First-principles data

MoWPt4 (C2/m) / r²SCAN / d_min(Pt–first shell): 2.711 angstrom / maximum distance from Pt to its first-shell neighbors: 2.815 angstrom